{"compound": "spinel mercury thioindate", "method": "G₀W₀@r2SCAN (with r2SCAN's spin-orbit coupling added)", "calculated smallest direct gap from G0W0 with spin-orbit coupling [eV]": 1.81, "smallest vertical gap minus band gap by single-shot GW including spin-orbit effects [eV]": 0.24}
{"compound": "ZnCaSi2O6 clinopyroxene", "method": "G₀W₀@r2SCAN (with r2SCAN's spin-orbit coupling added)", "calculated smallest direct gap from G0W0 with spin-orbit coupling [eV]": 7.57, "smallest vertical gap minus band gap by single-shot GW including spin-orbit effects [eV]": 0.23}